Simulation summary

## AcOF in F-43m
hybrid DFT (HSE06) results
theoretical band-gap energy: 5.7 eV

## K2WO3(TeO3) in P213
hybrid DFT (HSE06) results
theoretical minimum direct band gap: 4.87 eV
theoretical band gap including spin-orbit coupling: 4.45 eV
calculated density: 5.02 g/cm³
formation energy with respect to competing phases: 49 meV per atom

## BTe in P-3m1
HSE06+D3 results
ΔEf: 0.1 eV per atom

## CoSbTe(100) surface in P213, non-spin-polarized
DFT (r2SCAN) results
surface energy per unit area: 0.8 J m-2

## ScAlGe(130) surface in Cmcm
DFT (r2SCAN) results
work function Φ: 4.2 eV

## CaBi2O6 in P-31m
r²SCAN+rVV10 results
ΔEf: -1.5 eV per atom

## Cs4Mg3Br4Cl6 in Cmce
DFT (r2SCAN) results
static dielectric constant κ: 7

## TaOBr3 in P21/m
DFT (PBEsol) results
static dielectric constant κ: 16